Calculated properties

According to r²SCAN, FeZn (space group P4/nmm) has a maximum magnetic moment on an individual atom of 2.75 Bohr magnetons, a magnetization of 0.00 T, a spin polarization ratio at the Fermi energy (absolute value) of 0.00 % and an energetic preference for ferromagnetism over the lowest-lying alternative ordering of -55 meV per magnetic atom. At the HSE06 level, Pb3GeO5 (space group P21) shows a theoretical band-gap energy of 3.3 eV. According to r2SCAN+rVV10, GeCl2F2 (space group C2/c) has a B_0 of 8 GPa. According to r2SCAN+U+rVV10, LiNiO2 (space group C2/m) has a ρ_calc of 4.90 g/cm3. Experimentally, LiNiO2 (R-3m) has a density of 4.78 g/cm³. According to r2SCAN+rVV10, Cu17Sn2 (space group R-3m) has a B_0 of 137 GPa. At the r²SCAN level, W7Mo (space group R-3m) shows a Wulff shape elongation of 1, a Wulff shape flatness of 1, a fraction of the Wulff shape covered by the predominant {hkl} family of 23.8 %, an area-averaged γ of the equilibrium crystal shape (ECS) of 3.59 J/m², a formation energy at a particle size of 5 nm of 0.440 eV/atom and a sphericity of the equilibrium crystal shape of 0.96. According to r²SCAN, FeMo17N36 (space group Cm) (remark: the magnetic order is undecided) has a maximum magnetic moment on an individual atom of 2.07 Bohr magnetons, a magnetization of 0.05 T, a spin polarization ratio at the Fermi energy (absolute value) of 100 % and an energetic preference for ferromagnetism over the lowest-lying alternative ordering of 1 meV per magnetic atom. At the r²SCAN level, Hf15VO32 (space group Cm) shows a V/N of 10 A^3/atom. At the HSE06 level, TlAg16Ga7B8Se32 (space group I-4) shows a theoretical band-gap energy of 1.7 eV. At the r2SCAN+rVV10 level, the BaCu2Zn3 (310) surface (space group Cmcm) shows a surface formation energy of 1.1 J/m². At the r²SCAN level, the Zr2TiN3 (010) surface (space group Immm) shows a ΔE_F* (r2SCAN) of -2.431 eV. According to r²SCAN, the (111) surface of Y2CuO4 (space group Cmce) has a surface formation energy of 1.3 J/m².